| formula | space group | system | functional | remark | result |
|---|---|---|---|---|---|
| MgCd3STe3 | R3m | (11-20) surface, 6.7 Å film | HISS | - | calculated minimum direct band gap 2.834 eV |
| scheelite-type calcium molybdenum oxide | - | calcium-site vanadium, 1 in every 8 substituted | PBEsol | - | energy of substitution 4.7 eV |
| Ag<sub>3</sub>Te(0001) surface | P6<sub>3</sub>/mmc, hexagonal | 9.5 Å slab | AM05 | - | density of states within about 0.2 eV of the Fermi energy 0.238 states/eV per atom |
| MoCuAl2 | P4/mmm | neutral Cu vacancy, 32-atom cell | HISS | doubtful | total magnetic moment per cell 5.242 μB |
| Pb8S6SeTe | P2/m | Sn substituting for Pb (site 3 of 4), 1 in 16 | r2SCAN | - | energy of substitution 0.6 eV |
| SrCaNF | R3m | (11-20) surface, 9.0 Å film | r²SCAN-L | - | electron affinity χ 1.8 eV |
| L12 NbRu<sub>3</sub> | Pm-3m, cubic | niobium-site lutetium (LuNb), 1 in every 8 substituted | HSE06 | - | density of states within about 0.4 eV of the Fermi energy 0.865 states/eV per atom |
| Cd2AlGaAs2S2 | Pm | - | SevenNet-0 (machine-learned potential) | - | volume 25 Å^3/atom |
| CuSn<sub>2</sub>SeS<sub>3</sub> | R-3m, rhombohedral | neutral vacant copper site (VCu), 28-atom supercell | HSE06 | - | density of states within about 0.4 eV of the Fermi energy 0.262 states/eV per atom |
| Zr4RhCo | I422 | - | r2SCAN | - | a-axis lattice constant 6.408 Å; cell parameter along the c axis 5.601 Å |
| HfRhCoIn | I-4m2, tetragonal | - | PBEsol | - | a-axis lattice constant 4.460 Å; cell parameter along the c axis 6.294 Å |
| HfZrB<sub>4</sub> | P6/mmm, hexagonal | zirconium-site titanium (TiZr), 1 in every 4 substituted | SCAN+rVV10 | - | energy of substitution 0.2 eV |
| Pb<sub>5</sub>SnS<sub>2</sub>Te<sub>4</sub> | Pm, monoclinic | neutral antisite sulfur on the tellurium sublattice (STe) (site 1 of 4), 24-atom simulation cell, with respect to the elemental phases | SevenNet-0 (machine-learned potential) | - | E<sub>form</sub> -0.1 eV |
| TiTa4NbC6 | P3m1 | neutral Ta-on-Nb antisite, 48-atom cell | r2SCAN | - | density of states within about 0.4 eV of the Fermi energy 0.310 states/eV per atom |
| CoNi<sub>5</sub>(001) surface | P2/m, monoclinic | 18.0 Å slab | PBEsol | - | average nearest-neighbour interatomic distance 2.427 Å; film thickness t from the outermost nuclear positions 15.95 Å; minimum interatomic distance 2.406 Å |
| scheelite-type BaWO4 | I41/a | - | r²SCANh | - | calculated largest gap near E<sub>F</sub> 6.168 eV; calculated E<sub>LUMO</sub> − E<sub>HOMO</sub> 6.168 eV |